Simulation summary

[GGA-PBEsol] Ga8 Gd1 Ru4 (space group I4/mmm), -1.5% (001) biaxial strain: net magnetization = 0.53 μ_B/atom
[r2SCAN+rVV10] Cr1 O6 Pb1 Sr2 (space group Fm-3m): net magnetization = 0.20 μ_B/atom
[r²SCAN] As1 Bi1 Ca1 Mn1 (space group I4/mmm), (001)-plane biaxial strain: +4.5%, cell clamped out of plane: net magnetization = 0.00 μ_B/atom
[GGA-PBEsol] Fe3Co2Ni7 (space group P-4m2): net magnetization = 1.32 μ_B/atom